Simulation summary

[r2SCAN meta-GGA] bcc Mo(211) roughened by 0.25 monolayer of its own atoms on random lattice sites, averaged over 2 configurations, surface cell area 146 Å² (remark: not checked against measurements): k∥-conserving fraction of electron reflection = 0.42, interband reflection probability of electrons = 0.41
[r2SCAN meta-GGA] N-adsorbed hcp Ru(10-11) surface with one N adatom per surface cell, cut leaving the top layer 0.34 Å over the layer below, lateral cell area 105 Å² (remark: not checked against measurements): k∥-conserving fraction of electron reflection = 0.68, interband reflection probability of electrons = 0.57
[r2SCAN meta-GGA] Ru/NiAl(110) (thin melt-quenched Ru on a substrate of CsCl type), layer areal density 34 atoms/nm², average of 2 samples, 93 Å² in-plane cell (remark: not checked against measurements; a learned potential made the layer; so thin a layer can crystallize, which makes the result depend on the cell; the samples are probably one ordered structure): k∥-conserving fraction of electron reflection = 1, interband reflection probability of electrons = 0.06
[r2SCAN meta-GGA] rough fcc Rh(100) surface with 0.75 monolayer of self-adatoms randomly distributed over lattice sites, averaged over 2 configurations, surface cell area 116 Å² (remark: not checked against measurements): k∥-conserving fraction of electron reflection = 0.37, interband reflection probability of electrons = 0.46
[r2SCAN meta-GGA] face-centered cubic Ir(100) coated with a thin melt-quenched TiN film, layer areal density 44 atoms/nm², average of 2 samples, 118 Å² in-plane cell (remark: not checked against measurements; a learned potential made the layer; so thin a layer can crystallize, which makes the result depend on the cell): k∥-conserving fraction of electron reflection = 0.45, interband reflection probability of electrons = 0.38
[r2SCAN meta-GGA] CsCl-type RuAl(110) with one adsorbed Ta atom per cell, 101 Å² surface cell (remark: not checked against measurements): k∥-conserving fraction of electron reflection = 0.64, interband reflection probability of electrons = 0.34
[r2SCAN meta-GGA] bcc W(110) under a thin melt-quenched SiO2 layer, layer of 40 atoms per nm², mean of 2 samples, 114 Å² surface cell (remark: not checked against measurements; a learned potential made the layer): k∥-conserving fraction of electron reflection = 0.38, interband reflection probability of electrons = 0.36
[r2SCAN meta-GGA] Si adsorbed on the Al-terminated (110) surface of θ-CuAl2 (one atom per cell), cut with its top layer 1.35 Å above the next (Al) layer, termination variant 1, 163 Å² surface cell (remark: not checked against measurements): k∥-conserving fraction of electron reflection = 0.75, interband reflection probability of electrons = 0.28
[r2SCAN meta-GGA] hcp Ru(0001) under a graphene monolayer, slab supercell with a 101 Å² surface area per side (remark: not checked against measurements): k∥-conserving fraction of electron reflection = 0.74, interband reflection probability of electrons = 0.25
[r2SCAN meta-GGA] sulfur adsorption system on fcc copper (100) with one adsorbed atom per cell, slab supercell with a 102 Å² surface area per side (remark: not checked against measurements): k∥-conserving fraction of electron reflection = 0.60, interband reflection probability of electrons = 0.00
[r2SCAN meta-GGA] Al-terminated (100) surface of CsCl-type NiAl with one S adatom per supercell, slab supercell with a 131 Å² surface area per side (remark: not checked against measurements): k∥-conserving fraction of electron reflection = 0.81, interband reflection probability of electrons = 0.03
[r2SCAN meta-GGA] C54 TiSi2(001) with one adsorbed Al atom per cell, 157 Å² surface cell, with a the shortest axis and c the longest (remark: not checked against measurements; the bare face reconstructs in this cell): k∥-conserving fraction of electron reflection = 0.58, interband reflection probability of electrons = 0.36
[r2SCAN meta-GGA] carbon adsorption system on fcc aluminum (111) with one adsorbed atom per cell, slab supercell with a 111 Å² surface area per side (remark: not checked against measurements): k∥-conserving fraction of electron reflection = 0.59, interband reflection probability of electrons = 0.05
[r2SCAN meta-GGA] Pnma Rh2Si(010) with one adsorbed N atom per cell, slab supercell with a 80 Å² surface area per side (remark: not checked against measurements; a wider cell would probably scatter more): k∥-conserving fraction of electron reflection = 0.66, interband reflection probability of electrons = 0.53
[r2SCAN meta-GGA] RuO2-capped hcp Ru(11-20) with a thin, melt-quenched cap, layer areal density 41 atoms/nm², average of 2 samples, 80 Å² in-plane cell (remark: not checked against measurements; a learned potential made the layer): k∥-conserving fraction of electron reflection = 0.45, interband reflection probability of electrons = 0.55
[r2SCAN meta-GGA] fcc Ir(111) with one adsorbed S atom per cell, 102 Å² surface cell (remark: not checked against measurements): k∥-conserving fraction of electron reflection = 0.68, interband reflection probability of electrons = 0.46
[r2SCAN meta-GGA] CsCl-type RhAl(110) under a thin melt-quenched SiO2 layer deposited with about 4 extra O atoms per nm², layer of 43 atoms per nm², mean of 2 samples, 100 Å² surface cell (remark: not checked against measurements; a learned potential made the layer; a wider cell would probably scatter more): k∥-conserving fraction of electron reflection = 0.81, interband reflection probability of electrons = 0.15
[r2SCAN meta-GGA] OsAl(110) surface (CsCl prototype) with one carbon adatom per simulation cell, slab supercell with a 102 Å² surface area per side (remark: not checked against measurements; the bare face reconstructs in this cell): k∥-conserving fraction of electron reflection = 0.69, interband reflection probability of electrons = 0.40
[r2SCAN meta-GGA] L12 Al3Lu(111) under a thin melt-quenched TiN layer, layer areal density 43 atoms/nm², average of 2 samples, 120 Å² in-plane cell (remark: not checked against measurements; a learned potential made the layer; so thin a layer can crystallize, which makes the result depend on the cell): k∥-conserving fraction of electron reflection = 0.36, interband reflection probability of electrons = 0.41
[r2SCAN meta-GGA] Al-terminated L12 Al3Sc(100) with 8.2 O atoms per nm², deposited at random and annealed, averaged over 2 configurations, surface cell area 134 Å² (remark: not checked against measurements): k∥-conserving fraction of electron reflection = 0.33, interband reflection probability of electrons = 0.35
[r2SCAN meta-GGA] bcc-W(110) + 1 Al adatom/cell, slab supercell with a 114 Å² surface area per side (remark: not checked against measurements): k∥-conserving fraction of electron reflection = 0.74, interband reflection probability of electrons = 0.18
[r2SCAN meta-GGA] Mo/Si-terminated Cr3Si-type Mo3Si(100) with one Cl atom adsorbed in each surface cell, slab supercell with a 95 Å² surface area per side (remark: not checked against measurements): k∥-conserving fraction of electron reflection = 0.79, interband reflection probability of electrons = 0.42
[r2SCAN meta-GGA] Si-terminated fluorite CoSi2(111) roughened by 0.5 monolayer of its own atoms on random lattice sites, mean of 2 samples, cut with its top layer 0.77 Å above the next (Co) layer, 147 Å² surface cell (remark: not checked against measurements; a lower electronic state was found but not used): k∥-conserving fraction of electron reflection = 0.32, interband reflection probability of electrons = 0.56
[r2SCAN meta-GGA] thin melt-quenched Al2O3 liner on CsCl-type IrAl(110), layer areal density 49 atoms/nm², average of 2 samples, 101 Å² in-plane cell (remark: not checked against measurements; a learned potential made the layer; a wider cell would probably scatter more): k∥-conserving fraction of electron reflection = 0.85, interband reflection probability of electrons = 0.08